DFT results

Ge [Fd-3m], ordered alloy with Se on 1 of 16 Ge sites, neutral Ge15Se cell of symmetry F-43m, in tension along [111], other stresses relaxed; r2SCAN; shortest interatomic distance d(Ge–Se) at the highest stress for pairs that were neighbours before straining 2.55 Å; maximum Ge–Se bond length at peak stress (bonds as defined in the unstrained crystal) 3.41 Å; minimum Ge–Ge distance at maximum stress among atoms that are neighbors in the unstrained crystal 2.42 Å; length of the longest original Ge–Ge bond at the stress maximum 2.94 Å